When an O atom (neighbours Ga at 1.89 Å (which has 5 O), Ga at 1.90 Å (4 O), Zn at 2.02 Å (4 O), Zn at 2.09 Å (4 O); 3.89 Å from the defect) at an O vacancy (charge +2; the missing O was bonded to 2 Ga and 2 Zn; nearest metals Ga at 2.1 Å, Ga at 2.3 Å, Zn at 2.4 Å, Zn at 2.7 Å and Ga at 3.6 Å) in amorphous gallium-zinc oxide (2:1 Ga:Zn) (broadening of 1 eV, energy axis shifted so the ZnO peak matches experiment) is calculated with r2SCAN with a full core hole (remark: such values missed their lab check; a learned potential made the glass), the O K-edge absorption threshold (taken at a cross-section of 0.25 Mb) is 532.95 eV, the centre of gravity of the oxygen K-edge X-ray absorption spectrum over 528–548 eV is 538.77 eV, the location of the 1st of 3 maxima in the O K-edge absorption cross-section is 534.6 eV, the photon energy of O K-edge absorption peak 2 of 3 is 536.7 eV and the O K-edge XAS peak energy E_peak (3rd of 3) is 539.4 eV.
When an O atom (neighbours Ga at 1.80 Å (which has 4 O), Zn at 1.94 Å (4 O), Zn at 1.99 Å (5 O); 3.3 Å from the defect) at an O vacancy (charge 0; the missing O was bonded to 2 In, 1 Ga and 1 Zn; nearest metals Ga at 1.5 Å, Zn at 1.8 Å, In at 2.0 Å, In at 2.5 Å and Zn at 3.3 Å) in a-InGaZnO4 (cooling rate 3 K/ps) (broadening of 1 eV, energy axis shifted so the ZnO peak matches experiment) is calculated with LAK with a full core hole on r2SCAN geometries (remark: such values missed their lab check; a learned potential made the glass), the O K-edge absorption threshold (taken at a cross-section of 0.25 Mb) is 531.88 eV, the centre of gravity of the oxygen K-edge X-ray absorption spectrum over 528–548 eV is 538.71 eV, the location of the 1st of 3 maxima in the O K-edge absorption cross-section is 534.4 eV, the photon energy of O K-edge absorption peak 2 of 3 is 538.0 eV and the O K-edge XAS peak energy E_peak (3rd of 3) is 544.0 eV.
We ran r2SCAN with a full core hole on an O atom (neighbours Ga at 1.91 Å (which has 4 O), Zn at 1.97 Å (3 O), Zn at 2.15 Å (4 O), In at 2.16 Å (5 O)) in amorphous In-Ga-Zn oxide (In:Ga:Zn = 1:3:2) (defect-free, quenched sample 8, 1 eV broadening, energy scale calibrated to ZnO's measured peak) (remark: such values missed their lab check; a learned potential made the glass) and found that its O K-edge absorption threshold (taken at a cross-section of 0.25 Mb) is 532.36 eV, its centre of gravity of the oxygen K-edge X-ray absorption spectrum over 528–548 eV is 538.54 eV and its O K-edge XAS peak position (only peak) is 533.9 eV.
When an O atom (neighbours Ga at 1.80 Å (which has 4 O), In at 2.10 Å (5 O), In at 2.16 Å (6 O)) in amorphous InGaZnO_x (In/Ga/Zn molar ratio 3/2/1) (sample 6, generated by quenching, no defect introduced, smeared by 1 eV, energy axis anchored to the peak position measured for ZnO) is calculated with LAK with a full core hole on r2SCAN geometries (remark: such values missed their lab check; a learned potential made the glass), the O K-edge absorption threshold (taken at a cross-section of 0.25 Mb) is 532.13 eV, the centre of gravity of the oxygen K-edge X-ray absorption spectrum over 528–548 eV is 538.29 eV, the location of the 1st of 2 maxima in the O K-edge absorption cross-section is 533.9 eV and the photon energy of O K-edge absorption peak 2 of 2 is 536.0 eV.
When an O atom (neighbours Ga at 1.88 Å (which has 4 O), Ga at 1.92 Å (4 O), Ga at 1.98 Å (4 O); 1.92 Å from the defect) at an O vacancy (charge +2; the missing O was bonded to 2 Ga and 2 Zn; nearest metals Ga at 1.8 Å, Ga at 2.4 Å, Zn at 2.5 Å, Zn at 2.8 Å and Zn at 2.8 Å) in amorphous gallium-zinc oxide (1:1 Ga:Zn) (broadening of 1 eV, energy axis shifted so the ZnO peak matches experiment) is calculated with LAK with a full core hole on r2SCAN geometries (remark: such values missed their lab check; a learned potential made the glass; includes a lasting rearrangement of the glass), the O K-edge absorption threshold (taken at a cross-section of 0.25 Mb) is 532.49 eV, the centre of gravity of the oxygen K-edge X-ray absorption spectrum over 528–548 eV is 538.41 eV, the location of the 1st of 3 maxima in the O K-edge absorption cross-section is 533.6 eV, the photon energy of O K-edge absorption peak 2 of 3 is 535.2 eV and the O K-edge XAS peak energy E_peak (3rd of 3) is 541.1 eV.
We ran LAK with a full core hole on r2SCAN geometries on an O atom (neighbours Ga at 1.83 Å (which has 4 O), Ga at 1.94 Å (5 O), Zn at 2.25 Å (5 O), In at 2.38 Å (6 O); 2.39 Å from the defect) at an O vacancy (charge +2; the missing O was bonded to 2 Ga and 1 Zn; nearest metals Zn at 1.6 Å, Ga at 2.4 Å, Ga at 2.7 Å, Zn at 3.5 Å and Ga at 3.5 Å) in amorphous InGaZnO_x (In/Ga/Zn molar ratio 2/3/1) (broadening of 1 eV, energy axis shifted so the ZnO peak matches experiment) (remark: such values missed their lab check; a learned potential made the glass) and found that its O K-edge absorption threshold (taken at a cross-section of 0.25 Mb) is 532.15 eV, its centre of gravity of the oxygen K-edge X-ray absorption spectrum over 528–548 eV is 538.57 eV, its location of the 1st of 3 maxima in the O K-edge absorption cross-section is 534.4 eV, its photon energy of O K-edge absorption peak 2 of 3 is 537.4 eV and its O K-edge XAS peak energy E_peak (3rd of 3) is 544.1 eV.
We ran LAK with a full core hole on r2SCAN geometries on an O atom (neighbours Ga at 1.77 Å (which has 4 O), In at 2.01 Å (5 O)) in amorphous indium-gallium oxide (1:2 In:Ga) (sample 4, generated by quenching, no defect introduced, smeared by 1 eV, energy axis anchored to the peak position measured for ZnO) (remark: such values missed their lab check; a learned potential made the glass) and found that its O K-edge absorption threshold (taken at a cross-section of 0.25 Mb) is 530.55 eV, its centre of gravity of the oxygen K-edge X-ray absorption spectrum over 528–548 eV is 538.01 eV, its location of the 1st of 3 maxima in the O K-edge absorption cross-section is 534.8 eV, its photon energy of O K-edge absorption peak 2 of 3 is 537.6 eV and its O K-edge XAS peak energy E_peak (3rd of 3) is 540.7 eV.
We ran LAK with a full core hole on r2SCAN geometries on an O atom (neighbours Ga at 1.85 Å (which has 5 O), In at 2.11 Å (6 O), In at 2.21 Å (7 O), In at 2.26 Å (5 O)) in amorphous indium-gallium oxide (3:1 In:Ga) (sample 8, generated by quenching, no defect introduced, smeared by 1 eV, energy axis anchored to the peak position measured for ZnO) (remark: such values missed their lab check; a learned potential made the glass) and found that its O K-edge absorption threshold (taken at a cross-section of 0.25 Mb) is 532.41 eV, its centre of gravity of the oxygen K-edge X-ray absorption spectrum over 528–548 eV is 538.48 eV, its location of the 1st of 3 maxima in the O K-edge absorption cross-section is 534.1 eV, its photon energy of O K-edge absorption peak 2 of 3 is 537.7 eV and its O K-edge XAS peak energy E_peak (3rd of 3) is 541.0 eV.
When an O atom (neighbours Zn at 1.93 Å (which has 4 O), Zn at 1.98 Å (4 O), In at 2.02 Å (5 O), Zn at 2.18 Å (5 O)) in amorphous indium-zinc oxide (1:2 In:Zn) (sample 5, generated by quenching, no defect introduced, smeared by 1 eV, energy axis anchored to the peak position measured for ZnO) is calculated with LAK with a full core hole on r2SCAN geometries (remark: such values missed their lab check; a learned potential made the glass), the O K-edge absorption threshold (taken at a cross-section of 0.25 Mb) is 531.55 eV, the centre of gravity of the oxygen K-edge X-ray absorption spectrum over 528–548 eV is 538.66 eV, the location of the 1st of 2 maxima in the O K-edge absorption cross-section is 534.2 eV and the photon energy of O K-edge absorption peak 2 of 2 is 537.9 eV.
When an O atom (neighbours Ga at 1.95 Å (which has 5 O), Ga at 2.10 Å (5 O), In at 2.14 Å (5 O), In at 2.17 Å (6 O); 2.45 Å from the defect) at an O vacancy (charge 0; the missing O was bonded to 1 In, 2 Ga and 1 Zn; nearest metals Ga at 1.5 Å, Zn at 1.7 Å, Ga at 2.3 Å, In at 2.3 Å and Ga at 3.5 Å) in amorphous In-Ga-Zn oxide (In:Ga:Zn = 1:4:1) (1 eV broadening, energy scale calibrated to ZnO's measured peak) is calculated with LAK with a full core hole on r2SCAN geometries (remark: such values missed their lab check; a learned potential made the glass), the O K-edge absorption threshold (taken at a cross-section of 0.25 Mb) is 532.06 eV, the centre of gravity of the oxygen K-edge X-ray absorption spectrum over 528–548 eV is 538.99 eV, the location of the 1st of 4 maxima in the O K-edge absorption cross-section is 533.5 eV, the photon energy of O K-edge absorption peak 2 of 4 is 538.1 eV, the O K-edge XAS peak energy E_peak (3rd of 4) is 541.7 eV and the O K-edge XAS peak position (4th of 4 peaks) is 546.0 eV.
We ran LAK with a full core hole on r2SCAN geometries on an O atom (neighbours Ga at 1.81 Å (which has 4 O), Ga at 1.86 Å (5 O), Ga at 2.15 Å (5 O)) in amorphous-phase Ga2O3 (sample 6, generated by quenching, no defect introduced, smeared by 1 eV, energy axis anchored to the peak position measured for ZnO) (remark: such values missed their lab check; a learned potential made the glass) and found that its O K-edge absorption threshold (taken at a cross-section of 0.25 Mb) is 532.35 eV, its centre of gravity of the oxygen K-edge X-ray absorption spectrum over 528–548 eV is 538.87 eV, its location of the 1st of 4 maxima in the O K-edge absorption cross-section is 534.0 eV, its photon energy of O K-edge absorption peak 2 of 4 is 538.2 eV, its O K-edge XAS peak energy E_peak (3rd of 4) is 539.9 eV and its O K-edge XAS peak position (4th of 4 peaks) is 546.3 eV.